Computed values

Within r2SCAN molecular dynamics, the recoil ejection of Cl from the surface of Mo(110), with half a layer of O in threefold hollows (2×1), then modified (added Cl: 3.6 per nm²) (kick along the outward normal to the Cl atom, which has 3 Cl-Mo bonds to the surface and is outermost, 1.12 nm² cell at 0 K, one trajectory after a recoil of 4.289 eV) is found to have a magnetic moment from the spin density inside the Cl's atomic spheres at a simulation time of 10.69 fs of 0.00 μB, a magnetic moment from the spin density inside the Cl's atomic spheres at a simulation time of 23.83 fs of 0.00 μB, a magnetic moment from the spin density inside the Cl's atomic spheres at a simulation time of 40.06 fs of 0.00 μB, a magnetic moment from the spin density inside the Cl's atomic spheres at a simulation time of 58.06 fs of 0.00 μB and a magnetic moment from the spin density inside the Cl's atomic spheres at a simulation time of 82.06 fs of 0.35 μB.